According to r2SCAN+rVV10, BaPt2Bi2 (I4/mmm) has a Ba-5d N(E_F) per eV per Ba atom of 0.37, a Pt-5d N(E_F) per eV per Pt atom of 0.32, a Bi-6s N(E_F) per eV per Bi atom of 0.048 and a Bi-6p N(E_F) per eV per Bi atom of 0.40.
According to r²SCAN, Fe5Si2B (I4/mcm) has a Fe-3d N(E_F) per eV per Fe atom of 0.98, a Si-3p N(E_F) per eV per Si atom of 0.13 and a B-2p N(E_F) per eV per B atom of 0.11.
At the r2SCAN+rVV10 level, cerium silver bromide (CeAg3Br8) (#166) shows an Ag-4d N(E_F) per eV per Ag atom of 0.85, a Ce-5d N(E_F) per eV per Ce atom of 0.10, a Ce-4f N(E_F) per eV per Ce atom of 0.31 and a Br-4p N(E_F) per eV per Br atom of 0.63.
At the r²SCAN level, calcium chromium nickel phosphide (CaCrNiP2) (#119) shows a Ca-3d N(E_F) per eV per Ca atom of 0.16, a Cr-3d N(E_F) per eV per Cr atom of 0.40, a Ni-3d N(E_F) per eV per Ni atom of 0.23 and a P-3p N(E_F) per eV per P atom of 0.16.
At the r²SCAN level, ordered Hf2.5Ti0.5Ru2 (#123) shows a Hf-5d N(E_F) per eV per Hf atom of 0.41, a Ti-3d N(E_F) per eV per Ti atom of 1.15 and a Ru-4d N(E_F) per eV per Ru atom of 0.17.
According to r²SCAN, Sc2Fe2GeSiC (Cm) has a Sc-3d N(E_F) per eV per Sc atom of 0.48, a Fe-3d N(E_F) per eV per Fe atom of 0.50, a Ge-4s N(E_F) per eV per Ge atom of 0.013, a Ge-4p N(E_F) per eV per Ge atom of 0.23, a Si-3p N(E_F) per eV per Si atom of 0.22 and a C-2p N(E_F) per eV per C atom of 0.14.
According to r²SCAN, PaTcPO (#129) has a Pa-6d N(E_F) per eV per Pa atom of 0.22, a Pa-5f N(E_F) per eV per Pa atom of 0.60, a Tc-4d N(E_F) per eV per Tc atom of 0.56, a P-3p N(E_F) per eV per P atom of 0.092 and an O-2p N(E_F) per eV per O atom of 0.021.
At the r²SCAN level, nickel bismuth telluride (Ni2BiTe) (#57) shows a Ni-3d N(E_F) per eV per Ni atom of 0.63, a Bi-6s N(E_F) per eV per Bi atom of 0.063, a Bi-6p N(E_F) per eV per Bi atom of 0.37, a Te-5s N(E_F) per eV per Te atom of 0.051 and a Te-5p N(E_F) per eV per Te atom of 0.41.
According to r²SCAN, intermetallic Sc2PdAl (#225) has a Sc-3d N(E_F) per eV per Sc atom of 0.60, a Pd-4d N(E_F) per eV per Pd atom of 0.34 and an Al-3p N(E_F) per eV per Al atom of 0.51.
At the r²SCAN level, intermetallic Ba2Pd4PtSn3 (#115) shows a Ba-5d N(E_F) per eV per Ba atom of 0.53, a Pd-4d N(E_F) per eV per Pd atom of 0.33, a Pt-5d N(E_F) per eV per Pt atom of 0.64, a Sn-5s N(E_F) per eV per Sn atom of 0.067 and a Sn-5p N(E_F) per eV per Sn atom of 0.73.
According to r²SCAN, Y4SiAs2S (P2/m) has an Y-4d N(E_F) per eV per Y atom of 0.12, a Si-3p N(E_F) per eV per Si atom of 0.24, an As-4s N(E_F) per eV per As atom of 0.001, an As-4p N(E_F) per eV per As atom of 0.074 and a S-3p N(E_F) per eV per S atom of 0.017.
At the r²SCAN level, calcium iridium germanide (Ca2Ir3Ge4) (#64) shows a Ca-3d N(E_F) per eV per Ca atom of 0.46, an Ir-5d N(E_F) per eV per Ir atom of 0.61, a Ge-4s N(E_F) per eV per Ge atom of 0.056 and a Ge-4p N(E_F) per eV per Ge atom of 0.46.